Calculated properties

Formula & Case & Functional & Remark & C_Q(¹⁷O) [MHz] \\
\hline
amorphous In-Ga-Zn-O (In:Ga:Zn = 1:2:1) & O atom (bonded to 2 In and 2 Ga; 3.75 Å from the defect) at an O vacancy (charge +2; the missing O was bonded to 1 In, 1 Ga and 1 Zn; nearest metals Zn at 2.1 Å, Ga at 2.7 Å, In at 2.9 Å, Zn at 3.4 Å and Ga at 3.5 Å) & LAK on r²SCAN geometries & such values missed their lab check; a learned potential made the glass; includes a lasting rearrangement of the glass & 3.26 \\
melt-quenched amorphous InGaZnO4 (quench rate 3 K/ps) & O atom (bonded to 1 In, 1 Ga and 1 Zn at 1.82 to 2.05 Å), pristine, quenched model 7 & LAK on r²SCAN geometries & such values missed their lab check; a learned potential made the glass & 4.38 \\